Calculated properties

dissociation of adsorbed H₂ into 2 adsorbed H on Al/Sc-terminated Al₃Sc(111) precovered with CH₃ at 8.6 per nm², 1.16 nm² cell by RPBE//rev-vdW-DF2 → transition-state energy relative to the adsorbed reactant 0.78 eV, reverse barrier referenced to the products adsorbed separately 1.37 eV, E_TS − E(gas-phase reactant) 0.80 eV
adsorbate-free RuAl(110), ordered monolayer of the carboxylic acid C13H26O2 (R-COOH → RCOO* + ½ H2, R = dodecyl), 3.99 molecules per nm², 1 per cell by BEEF-vdW on rev-vdW-DF2 geometries (remark: this kind of calculation missed its lab check; r2SCAN+rVV10's magnetism here may be an artefact; such changes were mostly too negative) → change in work function after coating (Δφ) -0.95 eV
HfO₄Si (I4₁/amd), Ta at an interstitial site (Taᵢ), in the lowest form on its migration path by PBEsol (remark: a rival form or path lies close; the supercell may bias an open shell's anisotropy; not checked against measurements) → lowest principal elastic dipole moment at charge +2 and E_F = E_v (positive sign: defect expands the lattice) 12.0 eV, intermediate principal double-force moment of the defect (elastic dipole, positive = expansive), charge +2, Fermi level at the top of the valence band 14.0 eV, P_1 in the +2 charge state for E_F = E_v (elastic dipole principal values ordered P_1 ≥ P_2 ≥ P_3, positive for dilatation of the crystal) 31.0 eV
α-quartz GeO₂, Al–F defect pair (Al_Ge–F_O), charge -1, spin 1/2, about C1 symmetry, nucleus: F with 1 Al at 1.73 Å, part of the defect, 2.29 Å from the atom with the most spin by PBEsol on HSE06 geometries (remark: this charge is never the stable one; in a test radical the isotropic part was over 25% off the all-electron value) → a_iso(¹⁹F) 661 MHz, axial component b of the fluorine-19 hyperfine interaction (A∥ = a_iso + 2b) 161 MHz
the W vacancy on Si-terminated C11b WSi2(101), ideal cut, lowest-energy termination by r²SCAN (remark: this method missed its lab check on pure metals' adatoms; its lowest form is Si vacancy plus Si on W's site; a lower path may exist; a lower form of the defect may exist; may depend on the cell's size; may not be converged with the cell's size; uses lower magnetic states in which it wasn't relaxed; this ideal face wouldn't be stable in equilibrium) → migration energy along [010] 3.03 eV, Arrhenius activation energy for diffusion (formation + migration) in direction [010], stoichiometric material at 300 °C 4.19 eV, E‡ for migration parallel to [010], relative to the unreconstructed defect configuration 3.01 eV, diffusion barrier E_m perpendicular to [010] 3.80 eV, diffusion activation energy Q = E_f + E_m across [010], stoichiometric crystal at 300 °C 4.96 eV, energy of the saddle point for diffusion perpendicular to [010] with respect to the unreconstructed defect 3.77 eV
α-cristobalite SiO₂(101) terminated by 4.9 non-geminal single silanol groups per nm², reaction O-Ni(dmamp)* + H2O → O-Ni(OH)* + Hdmamp (co-reactant's ligand exchange; following O-H* + Ni(dmamp)2 → O-Ni(dmamp)* + Hdmamp; the grafted Ni is bonded to one O and one OH of the surface; dmamp = 1-dimethylamino-2-methyl-2-propoxo), 1.63 nm² cell by rev-vdW-DF2//r2SCAN+rVV10 (remark: not checked against measurements; its electronic state is in doubt; the reference surface isn't in its lowest form; the reference surface relaxed to a lower form) → adsorption energy of the reactant before it reacts (negative values mean binding) -0.50 eV, reaction energy ΔE, separated reactants → separated products 1.62 eV, reaction energy ΔE, separated reactants → separated products, at the most favorable site found 1.33 eV, reaction energy from separated reactants to adsorbed products, before desorption -0.25 eV
2H-MoS₂, Cl–Ti defect pair (Cl_S–Ti_Mo), 2H polytype, at the measured lattice, charge -1 by r²SCAN (remark: such values missed their lab check, which had only other elements) → initial-state ΔE_B(S 2p) w.r.t. perfect crystal (avg. of 2 atoms at r = 2.5 Å from defect center, lower-valued of 2 site types at this r) -0.93 eV, initial-state chemical shift of the sulfur 2p binding energy, referenced to the perfect lattice, for the atom with the higher value of 2 distinct kinds lying 2.5 Å from the centre of the defect -0.86 eV, initial-state E_B(defective) − E_B(pristine) for Mo 3d, averaged over 2 atoms 2.6 Å from the defect center -0.35 eV, initial-state ΔE_B(S 2p) w.r.t. perfect crystal (avg. of 2 atoms at r = 3.4 Å from defect center, lower-valued of 2 site types at this r) -0.92 eV, initial-state S 2p core-level binding energy shift relative to the pristine crystal, averaged over 2 atoms at 3.4 Å from the defect center (higher value of 2 inequivalent site types at that distance) -0.34 eV, initial-state E_B(defective) − E_B(pristine) for Mo 3d, averaged over 2 atoms 3.4 Å from the defect center -0.54 eV
gaseous MoO2(NH2)2, name: diamidodioxomolybdenum by binary-encounter-Bethe (BEB) theory on G0W0 levels//ωB97X-D3(BJ) (remark: not checked against measurements) → electron-impact TICS at 10 eV 0.0136 Å², electron-impact TICS at 12 eV 0.392 Å², electron-impact TICS at 15 eV 1.68 Å², electron-impact TICS at 20 eV 4.47 Å², electron-impact TICS at 30 eV 8.46 Å², electron-impact TICS at 50 eV 12.1 Å²
Si(111) with one Cl on each top Si atom, etch step (*Si)2SiCl2 + Cl(g) → (*Si)SiCl3 + *Si• (Cl• breaking the Si-Si back bond; once the site has reacted with 1 Cl2), 1.15 nm² cell by r2SCAN+rVV10 (remark: this method missed its lab check on barriers; an adsorbed atom starts beneath the surface; includes the strain of a crowded layer; its electronic state is in doubt; other bonds change too; semilocal DFT tends to lower or remove radicals' barriers) → reverse activation energy 2.46 eV
aqueous half-reaction [WO2Cl2(OH)2]²⁻ + e⁻ ⇌ [WO3Cl2]³⁻ + H2O by ωB97M-V/SMD//B3LYP-D4 with no outer waters and a literature proton hydration energy (remark: this method missed its lab check; the method's mean absolute error on like measurements is 0.49 V) → standard reduction potential vs. SHE -2.25 V
HI adsorbed at 7.3 I nm⁻² precoverage on the Al-terminated γ-TiAl(110) surface, 1.37 nm² cell by r2SCAN+rVV10//rev-vdW-DF2 (remark: the same calculation in rev-vdW-DF2 missed its lab check on clean surfaces; the surface itself rearranges; the layer rearranges into a lower form than its reference; the layer has a lower arrangement that the search missed; the search may have missed a lower arrangement of the layer; may include a further rebuilding of the surface; the slab's lower magnetic state isn't used) → E_ad (negative = bound) -0.32 eV, ΔΔE_ads vs. clean surface (positive = weaker binding) -0.04 eV
bare Cu(111), surface Cu atom (bonded to 9 Cu, and to O of the adsorbate; 0.1 Å above the adsorbate-free surface's top heavy atom) beside intact adsorbed BuPO3H2, coverage 0.67 per nm² by r2SCAN on r2SCAN+rVV10 geometries → net Bader charge of the copper atom in the ground state 0.21 e, Cu Bader charge (core-hole state, incl. hole charge) 0.71 e